First-principles data

Formula	Symmetry	Case	Theory	Result	measured
Ba3WO6	R-3	(01-12) surface plane, Ba termination above BaO2, from the bulk band edges	DFT-r2SCAN	conduction band minimum below the vacuum level 0.55 eV	-
luberoite (Pt5Se4)	-	-	DFT-r2SCAN	heat of formation -0.38 eV/atom	formation enthalpy -241.67 kJ/mol
ZnVP2O7	P21/c	(110) surface plane, O termination above O and ZnVO5, from the bulk band edges	DFT-HSE06	conduction band minimum below the vacuum level 1.83 eV	-
Li5TaO5	C2/m	Co on Li's site, site 4i at 0.29 0 0.15, in the growth that favours it most	r2SCAN with HSE06 band edges	defect formation energy ΔH_D,q (q = +4, E_F = E_V) -5.33 eV; defect formation energy ΔH_D,q (q = +3, E_F = E_V) -4.92 eV; defect formation energy ΔH_D,q (q = +2, E_F = E_V) -3.98 eV; defect formation energy ΔH_D,q (q = +1, E_F = E_V) -1.95 eV; defect formation energy ΔH_D,q (q = 0, E_F = E_V) 1.87 eV; defect formation energy ΔH_D,q (q = -1, E_F = E_V) 6.46 eV	-